Sc2SbSe (space group R-3m) by WC -> ΔE_f -1.34 eV atom⁻¹
B4N3P (space group Cm), (001) in-plane biaxial strain of -1.5%, no out-of-plane cell relaxation by GW (G0W0 from r²SCAN) -> calculated lowest direct bandgap 2.077 eV
Ag2ZnSnSTe3 (space group Cm) by DFT (PBEsol) -> wavenumber of the lowest-lying optical phonon at the Brillouin zone centre (negative if imaginary) 32.25 cm^-1
HfV2S4Se2 (space group P-3m1), lattice parameters set to HfZr2S4Se2 values by HISS -> calculated E_g 0.00 eV
ScGa2 (space group Cmcm) by HSE06 hybrid DFT (remark: without LO-TO splitting) -> ω_max(Γ) 276 cm^-1
Lu2S (space group P4/nmm) by r2SCAN meta-GGA -> phonon-limited basal-plane resistivity at room temperature 54.61 μΩ-cm, e-ph resistivity at room temperature (I ∥ c) 51.12 μΩ-cm, λ 0.393, conduction-electron mean free path at room temperature 4.894 nm
Li2AcBSe3S (space group Cm) by DFT (PBEsol) -> polycrystalline longitudinal sound velocity 4.295 km/s, shear sound speed (polycrystalline) 2.379 km/s, Debye temperature from elastic constants 288.6 K
ScIn2AlN4 (space group Amm2), under 15 GPa pressure by r²SCANh -> calculated lowest direct bandgap 2.693 eV
Sc2InGaO6 (space group P-3m1), -3% uniaxial strain along [0001] by HSE06 hybrid DFT -> average lateral strain 0.619 %
Sc3AlN4 (space group C2/m) by r2SCAN meta-GGA -> volume 10.6 Å3/atom
BeCd3S2Se2 (space group R3m), +1% biaxial strain in the (10-10) plane, other dimensions held by RS-DDH -> calculated E_g 1.90 eV
ZnNi2Si2 (space group I4/mmm) by WC -> near-Fermi-level density of states (DOS, window half-width ≈ 0.2 eV) 0.488 states/eV per atom
AuBiW2O8 (space group P-1) by PET-MAD-S 1.6+D3(BJ) (machine-learned potential) -> volume 13.7 Å3/atom
ScTi2B6 (space group P6/mmm) by r2SCAN meta-GGA -> bulk resistivity at room temperature 6.7 μΩ-cm
Sc2VPd3 (space group P2/m) by PBEsol+SOC -> near-Fermi-level density of states (DOS, window half-width ≈ 0.4 eV) 0.908 states/eV per atom, largest local spin magnetic moment μ_spin 2.179 μ_B, maximum absolute site-resolved orbital moment m_orb 0.016 μ_B
NaSr2LaS4 (space group P2/m) by HSE06 hybrid DFT (remark: without LO-TO splitting) -> ω_max(Γ) 276 cm^-1
LaAlCl6 (space group Fm-3m) by r2SCAN meta-GGA -> wavenumber of the lowest-lying optical phonon at the Brillouin zone centre (negative if imaginary) -45.97 cm^-1
1T-vanadium(IV) selenide, +2% axial strain in the [0001] direction by DFT-LDA (remark: doubtful; without LO-TO splitting) -> ω_max(Γ) 367 cm^-1
Sr3Cr2O6 (space group I4/mmm) by r2SCAN meta-GGA -> crystal density 5.133 g/cc, mean NN distance 2.076 angstrom, cell parameter a 3.884 angstrom, c lattice constant 19.86 angstrom, average distance from the Cr site to its 5 nearest neighbors 1.947 angstrom
BaPb3SbSe2Br (space group Immm) by DFT (PBEsol) -> ΔE_f -0.74 eV atom⁻¹
CsCuC2 (space group P4/mmm) by SevenNet-l3i5 (machine-learned potential) -> compression modulus 30 GPa
Al5PAsSb3 (space group R3m) by HSE06 hybrid DFT -> ΔE_f -0.38 eV atom⁻¹
4H-carborundum, (10-10)-plane biaxial strain: +3% by PET-OMAD-S (machine-learned potential) -> E_strain 28.75 meV per atom, average in-plane stress (σ_xx + σ_yy)/2 (tensile > 0) 14.20 GPa
CuIn4AlSe8 (space group P-42m) by HSE06 hybrid DFT -> ΔE_f -0.69 eV atom⁻¹